DFT-r2SCAN predicts that monoclinic rubidium tantalum antimonide (RbTaSb2) [C2/c] has a density of 5.84 g/cm³, an energy above competing phases of 336 meV/atom, a cohesive energy of 3.50 eV/atom and a states at Fermi level of 0.43 per eV per atom. Experimentally, ZrTe2 (P-3m1) has a density of 6.38 g/cm³ and a cohesive energy of 4.58 eV per atom (heats of formation). DFT-r2SCAN gives orthorhombic zirconium ditelluride [Pnma] a density of 6.44 g/cm³, an energy above competing phases of 100 meV/atom and a cohesive energy of 4.37 eV/atom. DFT-HSE06 gives MgNi7Hf4O16 [R-3m] a density of 7.40 g/cm³ and an energy above competing phases of 122 meV/atom. r2SCAN+rVV10 predicts that trigonal scandium tin nitride (Sc18Sn4N17) [P-3m1] has a density of 4.98 g/cm³, an energy above competing phases of 17 meV/atom, a cohesive energy of 6.38 eV/atom and a states at Fermi level of 0.13 per eV per atom. Experiment gives Ge (P43212) a density of 5880 kg/m³ (γ, tP12, metastable, decompressed from high pressure). Experiment gives Ge (Fd-3m) a cohesive energy of 372 kJ/mol (0 K). DFT-r2SCAN predicts that ST12 germanium has a density of 5.77 g/cm³, an energy above competing phases of 177 meV/atom and a cohesive energy of 3.70 eV/atom. r2SCAN+rVV10 predicts that famatinite In0.25Ga0.75As has a density of 5.44 g/cm³, an energy above competing phases of 12 meV/atom and a cohesive energy of 3.41 eV/atom. DFT-r2SCAN predicts that Zr7N8 [P-3m1] has a density of 6.47 g/cm³, a cohesive energy of 7.03 eV/atom and a states at Fermi level of 0.228 per eV per atom. r2SCAN+rVV10 gives tetragonal cesium calcium iodide (Cs2CaI4) [I4/mmm] a density of 3.87 g/cm³, an energy above competing phases of 28 meV/atom and a cohesive energy of 3.18 eV/atom.